Calculated properties

Compound; System; Method; Remark; Result
H-containing amorphous SiOCN (11 at.% H, simulated as Si40O40N18C10H14); one Ar atom, in the ring of 8 Si, 1 C, 2 N and 5 O atoms forming one cell's bottleneck, centered 2.12 Å from the closest atom of the undeformed glass, with a closest contact of 2.34 Å between Ar and H; rev-vdW-DF2 on r2SCAN+rVV10 geometries; "not checked against measurements; the glass is a bond-switching model"; "activation energy for permeation, from the gas phase to the top of the easiest path through the glass 0.57 eV; overall diffusion barrier along the optimal minimum-energy path (MEP) through the glass, referenced to the lowest-energy site 0.80 eV"
a-C:H (36 at.% H, C96H54); one N2 molecule, single-cell bottleneck, center-to-nearest-atom distance 1.81 Å in the pristine glass, closest approach 1.89 Å between N and H; r2SCAN+rVV10; "not checked against measurements; the glass is a bond-switching model; for the intact gas, which may also react with the glass"; "activation energy for permeation, from the gas phase to the top of the easiest path through the glass 1.20 eV; overall diffusion barrier along the optimal minimum-energy path (MEP) through the glass, referenced to the lowest-energy site 1.53 eV; ZPE correction to the permeation barrier 0.06 eV"
OH-containing amorphous SiO2 (OH/Si molar ratio 1/6, cell composition Si36O75H6); one CH4 molecule; r2SCAN+rVV10; "not checked against measurements; the glass is a bond-switching model; in some cells counted from a lower form of the glass, or a lower path may be missing"; "median percolation barrier for permeation through 5 glass cells, each measured from the free gas 0.86 eV; activation energy for permeation with ZPE correction (peak of the most favourable route through the glass, measured from the free gas, median across 5 cells) 0.94 eV; activation energy for diffusion, from the most stable site to the top of the easiest path through the glass (median of 5 cells) 1.13 eV; ZPE-corrected diffusion barrier (highest point on the lowest-barrier path through the glass, relative to the most stable site, median of 5 cells) 1.19 eV"
normal-density SiO2 continuous random network generated by bond switching; one CO2 molecule, at the migration bottleneck of one glass model, inside a ring with 8 Si and 8 O members, centred 2.11 Å from the nearest atom before gas insertion, tightest contact 2.44 Å from guest C to host O; rev-vdW-DF2 on r2SCAN+rVV10 geometries; "not checked against measurements; the glass is a bond-switching model"; "activation energy for permeation, from the gas phase to the top of the easiest path through the glass 0.90 eV; overall diffusion barrier along the optimal minimum-energy path (MEP) through the glass, referenced to the lowest-energy site 1.27 eV"
amorphous Si4O5N2; one HCl molecule, at one cell's bottleneck, in a ring of 7 Si, 3 N and 4 O atoms, centred 2.14 Å from the nearest atom of the undisturbed glass, closest contact H to O 1.55 Å; PBE0-D3(BJ) on r2SCAN+rVV10 geometries; "not checked against measurements; a learned potential made the glass; for the intact gas, which may also react with the glass; a lower path may be missing; the top is approximate, as no saddle converged"; "activation energy for permeation, from the gas phase to the top of the easiest path through the glass 2.68 eV; overall diffusion barrier along the optimal minimum-energy path (MEP) through the glass, referenced to the lowest-energy site 2.86 eV"
porous organosilicate glass (SiCOH) with two methyl groups to three Si (modelled as Si27C18O45H54); one HCl molecule, at one cell's bottleneck, centred 3.06 Å from the nearest atom of the undisturbed glass, closest contact H to H 2.10 Å; PBE0-D3(BJ) on r2SCAN+rVV10 geometries; "not checked against measurements; the glass is a bond-switching model; a lower path may be missing; the top is approximate, as no saddle converged"; "activation energy for permeation, from the gas phase to the top of the easiest path through the glass -0.26 eV; overall diffusion barrier along the optimal minimum-energy path (MEP) through the glass, referenced to the lowest-energy site 0.20 eV"
BPSG with an atomic ratio B:P:Si = 3:2:14 (modeled as Si28B6P4O75); one Xe atom, single-cell bottleneck, center-to-nearest-atom distance 1.57 Å in the pristine glass, closest approach 2.83 Å between Xe and O; r2SCAN+rVV10; "not checked against measurements; the glass is a bond-switching model; a lower path may be missing"; "activation energy for permeation, from the gas phase to the top of the easiest path through the glass 2.41 eV; overall diffusion barrier along the optimal minimum-energy path (MEP) through the glass, referenced to the lowest-energy site 2.43 eV; ZPE correction to the permeation barrier 0.02 eV"
OSG network (SiCOH) of composition Si30C10O55H30 with a third as many CH3 groups as silicon atoms; one CO2 molecule, single-cell bottleneck, center-to-nearest-atom distance 2.33 Å in the pristine glass, closest approach 2.23 Å between O and H; r2SCAN on r2SCAN+rVV10 geometries; "not checked against measurements; the glass is a bond-switching model"; "activation energy for permeation, from the gas phase to the top of the easiest path through the glass 0.10 eV; overall diffusion barrier along the optimal minimum-energy path (MEP) through the glass, referenced to the lowest-energy site 0.24 eV"
hydrogenated amorphous silicon (a-Si:H) containing 10% hydrogen (H12Si108 supercell); one Ar atom, bottleneck of one simulation cell, 12-membered Si ring, centred 2.18 Å from the closest atom of the pristine glass, closest contact Ar···Si 2.61 Å; r2SCAN+rVV10; "not checked against measurements; a learned potential made the glass"; "activation energy for permeation, from the gas phase to the top of the easiest path through the glass 5.26 eV; overall diffusion barrier along the optimal minimum-energy path (MEP) through the glass, referenced to the lowest-energy site 5.18 eV; ZPE correction to the permeation barrier 0.03 eV"
hydrogenated amorphous silicon carbide (SiC:H) with 42% H (modelled as Si40C44H60); one He atom, at one cell's bottleneck, in a ring of 9 Si and 9 C atoms, centred 1.66 Å from the nearest atom of the undisturbed glass, closest contact He to H 1.94 Å; rev-vdW-DF2 on r2SCAN+rVV10 geometries; "not checked against measurements; the glass is a bond-switching model"; "activation energy for permeation, from the gas phase to the top of the easiest path through the glass 0.61 eV; overall diffusion barrier along the optimal minimum-energy path (MEP) through the glass, referenced to the lowest-energy site 0.68 eV"
Si36F8O68 model of FSG (SiOF) containing 7 atom % F; one Ne atom, at the migration bottleneck of one glass model, inside a ring with 7 Si and 7 O members, centred 2.04 Å from the nearest atom before gas insertion, tightest contact 2.49 Å from guest Ne to host O; PBE0-D3(BJ) on r2SCAN+rVV10 geometries; "not checked against measurements; the glass is a bond-switching model"; "activation energy for permeation, from the gas phase to the top of the easiest path through the glass 0.33 eV; overall diffusion barrier along the optimal minimum-energy path (MEP) through the glass, referenced to the lowest-energy site 0.39 eV"
H-containing amorphous SiBCN (8 at.% H, simulated as Si28B24N54C8H10); one Ne atom, one cell's bottleneck, ring composition 8 Si, 3 B, 11 N, center 1.97 Å from the nearest unperturbed host atom, shortest guest–host distance 2.06 Å (Ne–H); r2SCAN+rVV10; "not checked against measurements; the glass is a bond-switching model"; "activation energy for permeation, from the gas phase to the top of the easiest path through the glass 0.37 eV; overall diffusion barrier along the optimal minimum-energy path (MEP) through the glass, referenced to the lowest-energy site 0.55 eV; ZPE correction to the permeation barrier 0.03 eV"